Computed values

[HISS] SbAsO₃ (P2₁/c), two-dimensional crystal, number of layers: 3: computed energy gap = 5.3 eV
[hybrid DFT (HSE06)] Ca₅Ag₄Zn (P4/mmm), (110) surface, 5.2 Å slab: computed energy gap = 0.0 eV
[HSEsol] Ra₂LaOsO₆ (Fm3̄m), (110) surface, 12.2 Å slab (remark: not the ground state): computed energy gap = 1.0 eV
[r2SCAN+SOC] Y₂CuAl₃ (Cm), (010) surface, 11.1 Å slab: computed energy gap = 0.0 eV